formula, space group, theory, result
PbYCuO3, Cmcm, HSE06 hybrid DFT, calculated bandgap 2.95 eV
Ce2AsON, P3m1, r²SCAN shifted to the HSE06 gap, "calculated E_onset − Eg 0.18 eV; direct-transition absorption onset at α = 10 × 10⁴ cm⁻¹ 1.39 eV; α at 589 nm (direct transitions only) 49 per μm; ideal solar cell efficiency η (thickness L = 0.5 μm, direct absorption) 26.6 %"
Mn₄ZnC₂As, P-6m2, r2SCAN meta-GGA, Drude plasma frequency 1.92 eV; Fermi-surface rms average of vF 2.41 ×10⁵ m/s; bulk resistivity × electron mean free path 34.3 ×10⁻¹⁶ Ω m²; plasma frequency along the direction where it is lowest 0.71 eV; largest intraband plasma frequency 2.30 eV; ρλ product along the best axis 24.3 ×10⁻¹⁶ Ω m²
C₁₄H₁₃N₅O₅S, P-1, r²SCAN+rVV10, mean atomic volume 9.4 A^3/atom